Ag2CdTiTe4 [I-42m] / TM / hole effective mass (harmonic mean over directions) 0.716 mₑ
Al<sub>2</sub>Hg<sub>2</sub>Sr [I4/mmm, tetragonal] / PBEsol / mean atomic volume 22.9 A^3/atom
Ga<sub>4</sub>Mo<sub>2</sub>Ti<sub>5</sub>Hf [C2/m, monoclinic] / optB88-vdW (remark: doubtful: it includes the strain energy of another functional's geometry) / formation energy from the elements -0.40 eV atom⁻¹
Zr3N2 [R-3m] / PET-OMat-S (machine-learned potential) (remark: without LO-TO splitting) / top zone-centre optical mode 455 cm-1
MoWS<sub>4</sub> [Cm, monoclinic] / r²SCAN+D3(BJ) / lattice constant a 12.47 angstrom / b 3.171 angstrom / cell length c 5.493 angstrom / mass density 6.305 g/cc / mean nearest-neighbour distance 2.399 angstrom / average nearest-neighbor distance around S (CN = 3) 2.402 angstrom
Cr<sub>2</sub>Ta [Fd-3m, cubic], -1% [111] uniaxial strain / LAK / DOS within ~0.2 eV of E<sub>F</sub> 0.781 states/eV per atom / strain-induced change in total energy 1.177 meV atom⁻¹ / axial stress under uniaxial loading (tensile positive) -2.621 GPa
SnHg<sub>2</sub>GeP<sub>4</sub> [I-4, tetragonal] / SevenNet-0 (machine-learned potential) / elastic stiffness constant C<sub>44</sub> 22.29 GPa / Poisson's ratio (Voigt–Reuss–Hill average) 0.358 / isotropic aggregate V<sub>P</sub> 3.812 km/s / polycrystalline transverse sound velocity 1.791 km/s / Θ<sub>D</sub> (elastic) 205.9 K
Ge<sub>5</sub>SSe<sub>3</sub>Te [R3m, rhombohedral] / HSEsol / calculated VBM–CBM gap 0.47 eV
GaAgS<sub>2</sub> [P3m1, trigonal] / r2SCAN / ε(0) 32.9 [experiment: GaAgS2 (chalcopyrite, I-42d): static permittivity 8.37]
InGe<sub>2</sub> [C2/m, monoclinic] / PBEsol / lowest zone-centre optic mode frequency (negative when imaginary) 51.90 cm-1
Rh<sub>2</sub>SrB<sub>2</sub>N [I4/mmm, tetragonal], at 10 gigapascals / LDA / DOS within ~0.2 eV of E<sub>F</sub> 0.248 states/eV per atom
BiTa<sub>2</sub>Na<sub>3</sub>O<sub>9</sub> [P-3m1, trigonal] / SCAN+rVV10 / mean atomic volume 12.7 A^3/atom
SnZr<sub>2</sub>S<sub>2</sub>Se<sub>4</sub> [P3m1, trigonal], -2.4% [11-20] uniaxial strain / r²SCAN+D3(BJ) / mean lateral strain ε<sub>lat</sub> 0.517 %
Mo<sub>2</sub>VS<sub>5</sub>Se [P3m1, trigonal], at the lattice parameters of WMo<sub>2</sub>S<sub>5</sub>Se / r²SCAN+D3(BJ) / DOS within ~0.2 eV of E<sub>F</sub> 0.123 states/eV per atom / spin polarization ratio near the Fermi energy -62.74 % / maximum local spin moment 0.956 Bohr magnetons
In4NAs3 [Pmm2] / rMS-RPBEl / formation energy from the elements -0.01 eV atom⁻¹
V<sub>2</sub>YGe<sub>2</sub> [I4/mmm, tetragonal] / r2SCAN / lowest zone-centre optic mode frequency (negative when imaginary) 130.9 cm-1
Ir<sub>2</sub>TaSc [Cmmm, orthorhombic] / r2SCAN / mean atomic volume 16.3 A^3/atom
L12 Mn3Ge [Pm-3m], +1.2% uniaxial strain along [001] / r2SCAN / total magnetic moment per atom 2.35 Bohr magnetons per atom [experiment: unstrained Mn3Ge (D0_22, I4/mmm): saturation moment per atom 0.23 μB (298 K, composition Mn3.4Ge)]
PdKCsI<sub>2</sub>Cl<sub>2</sub> [P2/m, monoclinic] / HSE06 / avg. NN distance (Cl) 2.318 angstrom / avg. NN distance (I) 2.633 angstrom
Be<sub>2</sub>CdS<sub>3</sub> [I-4m2, tetragonal] / PBEsol / mean atomic volume 17.2 A^3/atom
Zr<sub>3</sub>HfN<sub>4</sub> [Pmmm, orthorhombic] / PET-OMAD-S (machine-learned potential) / Voigt–Reuss–Hill shear modulus 139.3 GPa / Hill Young's modulus E<sub>H</sub> 352.0 GPa / Poisson's ratio (Voigt–Reuss–Hill average) 0.263 / isotropic aggregate V<sub>P</sub> 6.924 km/s / polycrystalline transverse sound velocity 3.927 km/s / Θ<sub>D</sub> (elastic) 573.0 K
tetragonal CaGeRu2SiSr [No. 99] / TPSS / DOS within ~0.4 eV of E<sub>F</sub> 0.434 states/eV per atom
Ga<sub>2</sub>CaTe<sub>4</sub> [P-42m, tetragonal] / PET-OMat-S (machine-learned potential) / K<sub>0</sub> 24 GPa
NaH<sub>2</sub>SI [Pmma, orthorhombic] / mBEEF / m<sub>e</sub>* 0.40 mₑ